Calculated properties

crystal	space group	case	method	result
RbK2ScCl6	R-3	+0.5% uniaxial strain along [11-20]	MACE-MPA-0 (machine-learned potential)	elastic strain energy 0.047 meV atom⁻¹; σ (uniaxial, tension positive) 0.090 GPa
Ca3Ga3Ge2SbO14	P321	-	HSE06+BSE	index of refraction n at a wavelength of 589 nm accounting for electron-hole attraction 1.901
BiHf$_{4}$Zn$_{4}$Sb$_{3}$	I4mm	-	r2SCAN meta-GGA	cell volume per atom 21 Å³/atom
Au4Cu	I4/mmm	-	DFT (PBEsol)	cell volume per atom 16 Å³/atom
Rh2In3	P-3m1	-	HSE06 hybrid DFT	computed band gap 0.0 eV
AlGaB$_{2}$Sb$_{4}$	Cm	-	PET-MAD-S 1.6 (machine-learned potential)	heat of formation 0.1 eV atom⁻¹
ordered BCl$_{1.5}$I$_{1.5}$	Pm	-	r2SCAN+D3(BJ)	minimum optical phonon frequency ω$_{min}$ at the Γ point (imaginary modes negative) 21.12 cm^-1
Zn$_{3}$CdSe$_{3}$Te	P3m1	lattice fixed to that of MgZn$_{3}$Se$_{3}$Te	HSE06 hybrid DFT	computed band gap 1.5 eV